Computed values

InMnSi (space group Pmmm) by PET-OMat-S (machine-learned potential) -> formation energy per atom 0.1 eV per atom